DFT results

Crystal  Symmetry  Case  Method  Result
rock-salt NbC  Fm-3m  -  LDA  mean density of states in a window of roughly ±0.2 eV centred on E<sub>F</sub> 0.372 states/eV per atom; Fermi velocity averaged over the Fermi surface 7.987 10⁵ m/s
orthorhombic tantalum niobium oxide (TaNb<sub>3</sub>O<sub>8</sub>)  No. 65  (010) slab, 3.5 Å thick  LDA  mean density of states in a window of roughly ±0.2 eV centred on E<sub>F</sub> 0.613 states/eV per atom